DFT results

Mg5Rh2 (space group P6_3/mmc)
functional: GGA-PBEsol
shear modulus G: 34 GPa
E-modulus: 89 GPa

ScGeO (space group P4/nmm)
functional: r²SCAN
shear modulus G: 51 GPa
E-modulus: 132 GPa

Ca3BiO6 (space group R-3)
functional: r²SCAN
shear modulus G: 22 GPa
E-modulus: 61 GPa

V4Ru5Zn (space group P4/mmm)
functional: r²SCAN
shear modulus G: 110 GPa
E-modulus: 286 GPa

Hf3GaN (space group Cmcm)
functional: r2SCAN+rVV10
shear modulus G: 108 GPa
E-modulus: 268 GPa

Y2AsO (space group R-3m)
functional: r²SCAN
shear modulus G: 59 GPa
E-modulus: 149 GPa

Sc2SbTe (space group R-3m)
functional: r²SCAN
shear modulus G: 40 GPa
E-modulus: 101 GPa

stillwellite-type PrGeBO5 (space group P3_1)
functional: r2SCAN+rVV10
shear modulus G: 72 GPa
E-modulus: 185 GPa